{"compound": "cubic Al3Sc", "space_group": "Pm-3m", "system": "L12 structure, in biaxial tension in (100), equal strains in the plane, free along its normal", "method": "DFT (PBEsol)", "average biaxial true stress at 0.8% equibiaxial strain [GPa]": 1.68, "average biaxial true stress at 2% equibiaxial strain [GPa]": 3.95, "average biaxial true stress at 4% equibiaxial strain [GPa]": 7.03, "average biaxial true stress at 6% equibiaxial strain [GPa]": 9.30, "average biaxial true stress at 8% equibiaxial strain [GPa]": 10.9}
{"compound": "tetragonal TaAl3", "space_group": "I4/mmm", "system": "D022 structure, in biaxial tension in (100), equal strains in the plane, free along its normal", "method": "r2SCAN meta-GGA", "remark": "past the first instability in r2SCAN", "average biaxial true stress at 9% equibiaxial strain [GPa]": 16.4, "average biaxial true stress at 10% equibiaxial strain [GPa]": 16.7, "average biaxial true stress at 11% equibiaxial strain [GPa]": 16.2, "average biaxial true stress at 12% equibiaxial strain [GPa]": 13.6}
{"compound": "cubic ZrN", "space_group": "Fm-3m", "system": "in biaxial tension in (110), equal strains in the plane, free along its normal", "method": "RPBE", "remark": "past the first instability in r2SCAN", "average biaxial true stress at 10% equibiaxial strain [GPa]": 33.0, "average biaxial true stress at 12% equibiaxial strain [GPa]": 36.8, "average biaxial true stress at 14% equibiaxial strain [GPa]": 39.8, "average biaxial true stress at 16% equibiaxial strain [GPa]": 42.1, "average biaxial true stress at 18% equibiaxial strain [GPa]": 43.8, "average biaxial true stress at 20% equibiaxial strain [GPa]": 44.8}